Simulation summary

tetragonal TlInTe₂ (No. 140) by AMSET without the carriers' screening of phonons (r2SCAN's bands fitted to HSE06's, with spin-orbit coupling) -> relative contribution of polar optical phonons to hole scattering in the pure crystal at room temperature 97 %, AMSET peak σS² along the most favorable axis divided by σS² along the least favorable axis at equal p-type doping and 300 K 3.1, p-type PF_max (AMSET, best axis, 300 K) 3.5 μW/(cm K²), p-type conductivity at p = 10¹⁹ cm⁻³ and 300 K (AMSET) 50 S/cm, μh (p = 10¹⁹ cm⁻³, 300 K, AMSET) 31 cm²/(V s)